crystal  case  functional  remark  result
HfO₂/SiO₂/Si(001)  added P atom (bonded to 1 O at 1.66 Å and 2 Si at 2.27 to 2.29 Å; 0.5 Å into the Si from the Si/SiO2 interface at the channel's upper face) at a Si dangling bond (backed by two Si and one O) with P in place of the Si (charge 0; 0.5 Å into the Si from the Si/SiO2 interface at the channel's upper face) in a stack  r²SCAN ΔSCF on HSE06 geometries  atoms' shifts narrowly missed their lab check; one small model of the interface  core-level P 2p3/2 binding energy (from the valence band maximum of Si, calibrated to one measured line) 129.71 eV
gaseous LaH(OH)  name: hydrido(hydroxo)lanthanum  ωB97M-V//ωB97X-D3(BJ)  not checked against measurements  adiabatic electron affinity 0.65 eV
gas-phase reaction TeH(vinyl) → TeH + vinyl  -  a collision-limit estimate on PBE0-D3(BJ)  not checked against measurements; spin-orbit coupling is treated only roughly  log10 of an upper bound on the high-pressure rate constant in s⁻¹ (200 °C) -10.7; log10 of an upper bound on the high-pressure rate constant in s⁻¹ (300 °C) -5.8; log10 of an upper bound on the high-pressure rate constant in s⁻¹ (400 °C) -2.4
gas-phase reaction MoOCl4 + Si(NH2)(OSiH3)3 → Mo(NHSi(OSiH3)3)(OH)Cl4  second reactant: a molecular model of an amino group on oxide; surface modeled: silicon oxynitride  r²SCAN-D4//ωB97X-D3(BJ) (ωB97X-V for some structures)  not checked against measurements  activation enthalpy at 298 K (from separated reactants, singlet path) 112.6 kJ/mol